Formula & Space group & Theory & Remark & Energy per atom referenced to the Pn$\bar{3}$m atomic arrangement [meV atom⁻¹] \\
\hline
Ni$_2$InSn$_3$ & P4$_2$/mcm, #132 & WC & doubtful: it includes the strain energy of another functional's geometry & 5.033 \\
Au$_2$ZnGa$_3$ & P$\bar{4}$m2, #115 & optB88-vdW & doubtful: it includes the strain energy of another functional's geometry & -9.155 \\